{"compound": "MeSH adsorbed on bare α-Al2O3(0001)", "system": "molecularly adsorbed at 0.73 per nm²", "method": "r²SCAN+rVV10", "shortest S-Al bond length between adsorbate and surface [Å]": 2.40, "largest S-C bond length change, adsorbed minus free molecule [Å]": 0.008, "largest S-H bond length change, adsorbed minus free molecule [Å]": 0.007, "largest C-H bond length change, adsorbed minus free molecule [Å]": 0.001}